Al<sub>2</sub>CuNi(110) (P4/mmm), film thickness 4.1 Å by WC -> DOS within ~0.2 eV of E<sub>F</sub> 0.358 states/eV per atom
Pb<sub>2</sub>Pd(101) (I4/mcm), film thickness 4.5 Å by PBE (remark: doubtful) -> DOS within ~0.2 eV of E<sub>F</sub> 0.483 states/eV per atom